Calculated properties

We ran RPBE on GB diffusion of Co in fcc Cu, Σ9 (114)[1-10] symmetric tilt boundary (remark: the same calculation in r2SCAN missed its lab check) and found that its sum of migration energy along [1-10] and any defect formation energy is 1.27 eV, its sum of migration energy along [22-1] and any defect formation energy is 1.35 eV, its activation energy difference relative to bulk diffusion, along the easiest direction is -0.57 eV and its activation energy in the easiest direction minus the bulk value, plus the segregation energy is -0.56 eV. When H diffusion along the Σ13 (431)[-111] symmetric tilt grain boundary in bcc Mo is calculated with PBEsol (remark: the same calculation in r2SCAN missed its lab check), the sum of migration energy along [-111] and any defect formation energy is 0.24 eV, the sum of migration energy along [2-57] and any defect formation energy is 0.87 eV, the activation energy difference relative to bulk diffusion, along the easiest direction is 0.08 eV and the activation energy in the easiest direction minus the bulk value, plus the segregation energy is -0.74 eV. When phosphorus interfacial diffusion at the coincidence-lattice interface of Mo(110) against Ti-terminated TiN(111) (domain-matched at 14:13 surface unit cells, 0.8° twist, TiN carrying strains of 0.2% and -2.7%) is calculated with PBEsol (remark: the same calculation in r2SCAN missed its lab check; an idealized interface), the sum of migration energy along [-111] and any defect formation energy is 3.55 eV, the sum of migration energy along [1-12] and any defect formation energy is 3.55 eV, the activation energy difference relative to bulk diffusion, along the easiest direction is -0.36 eV and the activation energy in the easiest direction minus the bulk value, plus the segregation energy is -1.13 eV. We ran PBEsol on Ti diffusion along the (20-21)[1-210] symmetric tilt grain boundary in hcp Ru (remark: the same calculation in r2SCAN missed its lab check) and found that its sum of migration energy along [1-210] and any defect formation energy is 3.28 eV, its sum of migration energy along [10-1-4] and any defect formation energy is 4.79 eV, its activation energy difference relative to bulk diffusion, along the easiest direction is -2.05 eV and its activation energy in the easiest direction minus the bulk value, plus the segregation energy is -2.55 eV. We ran PBEsol on Cu diffusion in the Ir bulk (remark: the same calculation in r2SCAN missed its lab check) and found that its Arrhenius activation energy for diffusion, including any point-defect formation term is 4.36 eV. When Ni migration in bulk fcc Rh is calculated with RPBE (remark: the same calculation in r2SCAN missed its lab check), the Arrhenius activation energy for diffusion, including any point-defect formation term is 3.19 eV. We ran PBEsol on Si diffusion along the Σ13 (510)[001] symmetric tilt grain boundary in fcc Al (remark: the same calculation in r2SCAN missed its lab check; may depend on the cell's width) and found that its sum of migration energy along [001] and any defect formation energy is 0.33 eV, its activation energy difference relative to bulk diffusion, along the easiest direction is -0.95 eV and its activation energy in the easiest direction minus the bulk value, plus the segregation energy is -1.29 eV. When phosphorus interfacial diffusion at the coincidence-lattice interface of Ru(0001) against N-terminated TiN(111) (domain-matched at 16:13 surface unit cells, 13.9° twist, TiN carrying strains of 0.3% and 0.3%) is calculated with r²SCAN (remark: this method missed its lab check; an idealized interface), the sum of migration energy along [2-1-10] and any defect formation energy is 2.29 eV, the sum of migration energy along [01-10] and any defect formation energy is 2.29 eV, the activation energy difference relative to bulk diffusion, along the easiest direction is -1.33 eV and the activation energy in the easiest direction minus the bulk value, plus the segregation energy is -2.11 eV.